{"compound": "BaAs2O6", "space_group": "C2/c", "system": "at 300 K", "method": "DFT-r2SCAN", "frequency below which heat is carried in 100 nm grains (50%) [cm-1]": 70, "frequency below which heat is carried in 100 nm grains (90%) [cm-1]": 356}
{"compound": "Sr2NBr", "space_group": "R-3m", "system": "at 300 K", "method": "DFT-r2SCAN", "frequency below which heat is carried in 100 nm grains (50%) [cm-1]": 76, "frequency below which heat is carried in 100 nm grains (90%) [cm-1]": 143}
{"compound": "Ba2GeN2", "space_group": "Cmce", "system": "at 300 K", "method": "DFT-r2SCAN", "frequency below which heat is carried in 100 nm grains (50%) [cm-1]": 43, "frequency below which heat is carried in 100 nm grains (90%) [cm-1]": 215}
{"compound": "Eu7Cl2F12", "space_group": "P-6", "system": "at 300 K", "method": "DFT-r2SCAN", "frequency below which heat is carried in 100 nm grains (50%) [cm-1]": 40, "frequency below which heat is carried in 100 nm grains (90%) [cm-1]": 111}